When a (100)-oriented slab of Cu3Pd (thickness ≈ 7 Å, Zn substituted for the outermost Cu) is calculated with HSE06, the calculated energy band gap is 0.00 eV.
When the (0001) surface of NiSnSb in R-3m (14.1 Å film) is calculated with HSE06, the calculated energy band gap is 0.00 eV.
When Co2Ni in I41/amd is calculated with PBEsol+DMFT, the calculated energy band gap is 0.00 eV.
We ran r2SCAN+rVV10 on Mg6Sn3Sr2(10-10) in P-62m, hexagonal (14.9 Å thick film) and found that its calculated energy band gap is 0.00 eV.
When C2Ge5Si3(010) in Imm2, orthorhombic (7.3 Å thick film) is calculated with HISS, the calculated energy band gap is 0.00 eV.
We ran HSEsol on AgGa2Rh2 in P4/mbm, tetragonal and found that its calculated energy band gap is 0.00 eV.
We ran HSEsol on AgCuHgS4Si(100) in I-4, tetragonal (8.3 Å thick film) and found that its calculated energy band gap is 0.55 eV.
When GaAl4As5 in I-4m2 is calculated with LDA, the calculated energy band gap is 1.30 eV.